Calculated properties

With r2SCAN, we obtain for NaYGeS4 (space group P21) a ρ_calc of 3.06 g/cc, an energy relative to competing phases of 24 meV per atom and a cohesive energy of the solid of 4.35 eV/atom.